First-principles data

| Compound | Symmetry | Theory | Remark | Energy of mixing from TaAl3 and TaCo3 in the I4/mmm structure [meV/atom] |
|---|---|---|---|---|
| Ta2Al3Co3 | C222 | optB86b-vdW | doubtful: it includes the strain energy of another functional's geometry | 98.84 |
| Ta2AlCo5 | C222 | PBEsol+SOC | doubtful: it includes the strain energy of another functional's geometry | -40.97 |
| CoAl5Ta2 | No. 65 | LAK | not the ground state; doubtful: it includes the strain energy of another functional's geometry | 41.49 |